Simulation summary

t-HfO2, C_i center
functional: G0W0 from r²SCAN + r²SCAN relaxation energies
remark: a lower state may be missing; the host's gap may be too narrow; not converged with the cell's size; not checked against measurements
charge-state transition level (2+/0) referenced to the VBM: 4.25 eV